compound  space group  case  method  remark  result
gaseous OsCl  -  name: osmium monochloride  PBE0-D3(BJ)//ωB97X-D3(BJ)  not checked against measurements; includes a large, rough spin-orbit shift  vertical ionization energy 8.50 eV; adiabatic ionization energy 8.49 eV; vertical electron affinity 1.55 eV; adiabatic electron affinity 1.73 eV
elementary step Ta(NH2)I3* → Ta(HI)(NH)I2* on the N termination of ε-TaN(10-11)  -  -  harmonic transition-state theory on r2SCAN+rVV10//rev-vdW-DF2  the same calculation in rev-vdW-DF2 missed its lab check on barriers; the barrier may be far too high, as the path may not begin at the reactant's lowest pose; only an estimate, as no saddle converged  log10 of the forward rate constant in s⁻¹ (200 °C) -4.9; log10 of the forward rate constant in s⁻¹ (300 °C) -1.6; log10 of the forward rate constant in s⁻¹ (400 °C) 0.7; log10 of the backward rate constant in s⁻¹ (300 °C) 11.2
HCl on Si-terminated TiSi(210) (b < c < a setting)  -  -  rev-vdW-DF2  this method missed its lab check on binding energies  harmonic free energy of adsorption at 10 Pa (200 °C) 0.55 eV; harmonic free energy of adsorption at 10 Pa (300 °C) 0.75 eV; harmonic free energy of adsorption at 10 Pa (400 °C) 0.95 eV
clean (0001) surface of ruthenium  -  band of the scissor of NH2 bonded to two Ru (one mode per cell) at the reacting site after the step NH3 → NH2* + H* (NH3 dissociates at a bond to H), in-plane cell area of 1.0 nm²  r2SCAN+rVV10  such values missed their lab check in r2SCAN+rVV10; the product may have lower forms  harmonic wavenumber 1551 cm-1; harmonic wavenumber with D in place of H 1142 cm-1
reaction Mo(N(CH3)2)4(g) + 2 chd(g) → Mo(s) + 2 cyclo[CH2CH2CH2CH2CHCH](g) + 4 CH3NCH2(g)  -  chd: 1,3-cyclohexadiene  optB88-vdW//rev-vdW-DF2  this method missed its lab check, putting depositions too far uphill  electronic reaction energy 0.78 eV; reaction free energy with each gas at 1 bar (200 °C) -1.61 eV; reaction free energy with each gas at 1 bar (300 °C) -2.06 eV; reaction free energy with each gas at 1 bar (400 °C) -2.51 eV
Si-terminated bare CoSi2(111) surface (outermost trilayer Si-Co-Si)  -  N atom (bonded to O, and to 2 Si and Co of the surface) of intact adsorbed NO, areal coverage of 0.91 per square nanometer  RPBE ΔSCF on r2SCAN+rVV10 geometries  not checked against measurements  core-level N 1s binding-energy shift (relative to N bonded to 3 H in gaseous NH3, after adding the adsorbate-free surface's work function) -1.52 eV
rhodium silicide (RhSi)  Pnma  (010) surface, axes: 5.6 × 3.1 × 6.4 Å  rev-vdW-DF2  not checked against measurements  surface energy 1.99 J/m2
Al3Hf  I4/mmm  vacant aluminum site (Va_Al), D0_22 phase, 2-fold Wyckoff position with site symmetry 4/mmm  r2SCAN + dilute-defect thermodynamics  this method missed its lab check on diffusion in compounds  effective (Arrhenius) formation energy at 300 °C (stoichiometric crystal) 2.15 eV; effective (Arrhenius) formation energy at 300 °C (0.2 at.% excess Al) 2.73 eV; effective (Arrhenius) formation energy at 300 °C (0.2 at.% excess Hf) 1.91 eV
seventh transition state in the aqueous cleavage of the Si-N bond of Si(NH2)2(OH)-NHSiH3 (a cluster model of silicon nitride) by water (helped by H2PO4⁻)  -  3 further explicit waters, etchant at 1 mol/L, associative path; at this point: H transfer  ωB97M-V/SMD//B3LYP-D4  -  Si-N Wiberg bond order (bond to the leaving group) 0.54; intrinsic atomic orbital charge on the central Si 1.76 e; intrinsic atomic orbital charge on the leaving N -1.08 e
4H-silicon carbide  -  interstitial ruthenium atom (Ru_i)  HSE06 hybrid DFT  a lower state may be missing; this method missed its lab check on levels  zero phonon line (hole capture at charge +1) 2.10 eV; relaxation energy (hole capture at charge +1) 0.36 eV; mean phonon energy (hole capture at charge +1) 94 meV; lower bound on the Huang Rhys factor (hole capture at charge +1) 3.8; classical barrier to nonradiative capture (hole capture at charge +1) 2.11 eV; emission peak if radiative (hole capture at charge +1) 1.74 eV
aqueous scission of the silicon–oxygen bond in SiF3-OSi(OH)3 (a molecular model for SiO2) by H3PO4 in the presence of H3O⁺  -  associative reaction path, 1 M etchant as a preformed complex, 3 added explicit waters  ωB97M-V/SMD//B3LYP-D4  this method missed its lab check  gas-phase electronic part of the Gibbs energy barrier at 25 °C 0.9 kJ/mol; continuum solvation part of the Gibbs energy barrier at 25 °C -24.0 kJ/mol; zero-point part of the Gibbs energy barrier at 25 °C 10.2 kJ/mol; thermal enthalpy part of the Gibbs energy barrier at 25 °C -4.4 kJ/mol; entropic (-TΔS) part of the Gibbs energy barrier at 25 °C 67.8 kJ/mol
O vacancy near the interface of Al2O3 on cation-terminated In0.5Ga0.5As(001)  -  5.8 Å into the amorphous Al2O3 from interface 2, the lower cation-terminated (001) face of In0.5Ga0.5As against Al2O3, at a site bonded to 3 Al  TASK  one site in one model; a nearby site is lower; a lower state of another sort isn't counted; not converged with the cell's size; a lower structure may be missing; the same calculation in HSE06 missed its lab check  effective correlation energy U (charge +1) 0.43 eV
amorphous mixed oxide of indium, gallium and zinc in the atomic proportions 5:1:3  -  O atom (neighbours Ga at 1.86 Å (which has 5 O), Zn at 2.01 Å (4 O), In at 2.19 Å (6 O), In at 2.52 Å (6 O); 2.33 Å from the defect) at interstitial H (charge 0; as H on metal; nearest metals Zn at 1.8 Å, In at 2.0 Å, In at 2.7 Å, Zn at 2.9 Å and Zn at 3.6 Å)  r2SCAN meta-GGA  a learned potential made the glass; the structure isn't a minimum in HSE06; this form is never the stable one in HSE06  isotropic ¹⁷O hyperfine coupling -30.0 MHz; principal ¹⁷O hyperfine value (smallest in size) -13.4 MHz; principal ¹⁷O hyperfine value (middle in size) -13.6 MHz; principal ¹⁷O hyperfine value (largest in size) -62.9 MHz
an extra Cu atom in amorphous SiOₓ with x = 1.75  -  charge -1, Fermi level at mid-gap, mean over cells' lowest sites  r2SCAN+rVV10 on r2SCAN geometries  not checked against measurements; the glass is a bond-switching model  solution energy (against bulk Cu) 3.75 eV; solution energy (against a free Cu atom) -0.39 eV
B at the Mo(110)/β-Si3N4(0001) coincidence interface  -  1 solute per 1.05 nm², 15:2 surface unit cell match, twist angle 19.5°, Si3N4 strain 3.6% and 1.5%  r2SCAN meta-GGA  not checked against measurements; an idealized interface, with no sites tried inside the Si3N4; the fracture surfaces are metastable  free-surface segregation energy from an interstitial site in bulk Mo (negative if bound) (solute on the Mo fracture surface) -1.72 eV
Ti on S's site in free-standing monolayer 2H-MoS2  -  -  HSE06 hybrid DFT  not checked against measurements  formation energy when neutral (from hcp Ti and α-S) 2.42 eV